Computed values

Task: estimate the PBE0 result for Al6As3PSb2 (#5) (remark: doubtful: it includes the strain energy of another functional's geometry).
Answer: ΔE_mix vs. I-4m2 Al3As2Sb and I-4m2 Al3P2Sb 1.435 meV/atom

Q: What does PBEsol+D3 give for Al6AsP3Sb2 (#5) (remark: doubtful: it includes the strain energy of another functional's geometry)?
A: The ΔE_mix vs. I-4m2 Al3As2Sb and I-4m2 Al3P2Sb is 1.758 meV/atom.